{"compound": "TaZrSi", "space_group": "I4/mmm", "method": "PET-OMat-S (machine-learned potential)", "atomic volume [Å^3/atom]": 17.8}
{"compound": "VMoSi3Ge", "space_group": "Cm", "method": "r²SCAN+SOC", "atomic volume [Å^3/atom]": 13.4}
{"compound": "Y4Hf3ZrBi4", "space_group": "C2/m", "method": "hybrid DFT (HSE06)", "atomic volume [Å^3/atom]": 26.2}
{"compound": "NaSnAs", "space_group": "P3m1", "method": "vdW-DF", "atomic volume [Å^3/atom]": 30.1}